Calculated properties

With PBEsol, we obtain for Cu₃AuCa₂ in Cm, No. 8 (on the lattice of Ca2AuZn3) a resistivity ρ at 300 K of 10.8 μΩ·cm.
With PBEsol, we obtain for Ga₂Ag₂SeSTe₂ in C2, No. 5 (+1% biaxial strain in the (001) plane, other dimensions held) (remark: without LO-TO splitting) a highest Γ-point phonon frequency of 302 1/cm.
With LDA, we obtain for Al₂B₄N₅Sb in R3, No. 146 an electron band mass of 1.44 m0.
With PBE0, we obtain for HgCaBaSb₂ in Cmc2₁, No. 36 a computed bandgap of 1.20 eV.
Calculations on PtYAs in P-6m2, No. 187 with HSE06 yield a computed bandgap of 0.00 eV.
Calculations on Ni₂Fe₃ in I4/mmm, No. 139 with EAM (force field) yield a highest Γ-point phonon frequency of the simulation cell of 295.7 1/cm.
With r²SCAN, we obtain for Y₄N₂O₃ in C2/m, No. 12 a formation energy of -2.83 eV/atom.
With SG4, we obtain for AlCa₃N₃ in P4/mmm, No. 123 (+2% uniaxial strain along [001]) a softest optical mode frequency at q = 0 (negative if unstable) of 115.8 1/cm.
Calculations on Y₄Se₃STe₂ in C2, No. 5 with vdW-DF3-opt1 yield a formation energy of -1.85 eV/atom.
Calculations on SnIn₂TeO₈ in Cmmm, No. 65 (at 2 GPa) with HSE06 yield a softest optical mode frequency at q = 0 (negative if unstable) of 101.0 1/cm.
Calculations on β-PbO₂ with PBEsol yield a softest optical mode frequency at q = 0 (negative if unstable) of 13.83 1/cm.
With HSE06, we obtain for Ti₂HfGeO₈ in Imm2, No. 44 a computed lowest direct bandgap of 3.257 eV.
Calculations on Zr3STe3Se2 in P1 with r²SCAN+D3(BJ) yield a softest optical mode frequency at q = 0 (negative if unstable) of 66.60 1/cm.
Calculations on ZnBeTeSe in Cc, No. 9 with PBEsol yield a formation energy of -0.53 eV/atom.
Calculations on RhNaCs₂F₆ in Fm-3m, No. 225 (+1.5% biaxial strain in the (001) plane) with PBEsol yield a V/N of 16.7 Å^3/atom.
Calculations on Si3CSn2 in Imm2 (+0.75% biaxial strain in the (100) plane) with r²SCAN yield a softest optical mode frequency at q = 0 (negative if unstable) of 65.53 1/cm.
Calculations on SnSi4Ge in Cm with r²SCAN yield a V/N of 22.7 Å^3/atom.
With PBEsol, we obtain for YLiS₂ in I4₁/amd, No. 141 a softest optical mode frequency at q = 0 (negative if unstable) of 105.6 1/cm, a mean electronic dielectric constant ε∞ of 6.316, a directionally averaged long-wavelength refractive index of 2.513 and a ne − no of -0.057.
Calculations on PtSr₂H₄ in I4/mmm, No. 139 (-1% biaxial strain in the (001) plane) with r²SCAN yield a computed lowest direct bandgap of 1.480 eV.
Calculations on Li₃NaSe₂ in P-4m2, No. 115 (on the lattice of NaLi3Te2) with rMGGAC yield a computed lowest direct bandgap of 3.623 eV.
With WC, we obtain for AgZnBa₂N in P4/mmm, No. 123 a mean density of states in a window of roughly ±0.2 eV centred on EF of 0.569 states/eV per atom.
With HSE06, we obtain for InBN₂ in P-4m2, No. 115 (+3% uniaxial strain along [001], other dimensions held) a computed lowest direct bandgap of 1.691 eV.
Calculations on PtHf₂H₂ in I4/mmm, No. 139 with LDA yield a formation energy of -0.81 eV/atom.
Calculations on Bi₄Au₃AgCa₂Ba₂ in Cm, No. 8 with PBEsol yield a mean density of states in a window of roughly ±0.4 eV centred on EF of 0.159 states/eV per atom and a ΔH_mix relative to BaCaAu₂Bi₂ (P-3m1) and BaCaAg₂Bi₂ (P-3m1) of -1.322 meV atom⁻¹.